Calculated properties

amorphous HfO2 with 6.7 OH/nm², reaction Hf(NEtMe)4 → HfC12H32N4(H)* (in which the surface's O-H bond parts, with what it took from the surface in brackets; Hf(NEtMe)4 = tetrakis(ethylmethylamido)hafnium) at a full inhibitor layer of acetylacetone (enol) (bound by Hacac + OH* → C5H7O2* + H2O; 3.3 per nm²), 1.19 nm² cell, gas at 10 Pa | transition-state theory on HSE06-D3(BJ)//r²SCAN+rVV10 (remark: not checked against measurements; a product has no bond to the surface, and might desorb; crowded by its periodic images; one patch of a glass that a learned potential made; the product can fall back, so it assumes a further step that takes 1 s; with estimated vibrations) | base-10 logarithm of the per-site net rate in s⁻¹ at 150 °C, assuming no competing reactions -27.3 | base-10 logarithm of the per-site net rate in s⁻¹ at 250 °C, assuming no competing reactions -25.6 | base-10 logarithm of the per-site net rate in s⁻¹ at 350 °C, assuming no competing reactions -24.4